DFT results

intermetallic MnFePtCo$_{5}$ (Pmmm, no. 47)
functional: MACE-MPA-0 (machine-learned potential)
compression modulus: 180 GPa

intermetallic LiGa$_{3}$ (Pm-3m, no. 221), constrained to the LuGa$_{3}$ lattice
functional: r²SCAN
compression modulus: 32 GPa

SnSi$_{7}$ (tin silicide) (I-42m, no. 121)
functional: PBEsol
compression modulus: 85 GPa

YSc2AlN4 (I4/mmm)
functional: r2SCAN+D3(BJ)
compression modulus: 208 GPa

Cd$_{2}$AsCl (P3m1, no. 156)
functional: PBE
compression modulus: 26 GPa

Mg$_{3}$ZnO$_{4}$ (magnesium zinc oxide) (P3m1, no. 156)
functional: rigid-ion Morse (force field)
compression modulus: 128 GPa

fcc Ca (Fm-3m, no. 225)
functional: r²SCAN
compression modulus: 18 GPa
observed: bulk modulus 16.8 GPa (compressibility)

Zr$_{2}$PtNiSi$_{2}$ (zirconium platinum nickel silicide) (P2$_{1}$/m, no. 11)
functional: MACE-MPA-0 (machine-learned potential)
compression modulus: 169 GPa